Calculated properties

crystal	system	theory	remark	result
BH3* → BH2* + H* on Ru(0001) already carrying 6.9 × 10¹⁴ Cl adatoms/cm²	lateral cell area: 1.02 nm²	r2SCAN+rVV10//rev-vdW-DF2	not checked against measurements	reaction energy (each species adsorbed separately) -0.42 eV
CH3I* → CH3* + I* on Co/Si-terminated CoSi2(110)	-	optB88-vdW//rev-vdW-DF2	not checked against measurements	reaction energy (each species adsorbed separately) -1.14 eV
Si3N4 (amorphous, surface NH2: 4.3 nm⁻², surface NH: 4.3 nm⁻²)	etch step (*N)2(*NH)SiF + HF(g) + HF(g) → (*N)2SiF2 + *NH2 + HF(g) (HF breaking the Si-N back bond (to *NH), with a second HF as the proton's relay), Si site with initial bond lengths Si-F 1.61 Å and Si-N 1.70, 1.78, 1.82 Å, breaking the 1.70 Å bond, 1.16 nm² cell	rev-vdW-DF2//r2SCAN+rVV10	not checked against measurements; one patch of a glass that a learned potential made; one site of one small amorphous model; other bonds change too; the surface is metastable, as it has a lower form	reaction energy (from the separated reactants to the separated products, at the best site found) 1.08 eV
N transfer from adsorbed HfNCl3 to the Hf/N-terminated HfN(100) surface to give HfCl3* and N*	-	r2SCAN+rVV10//rev-vdW-DF2	this method puts whole depositions too far uphill	reaction energy (each species adsorbed separately) 2.85 eV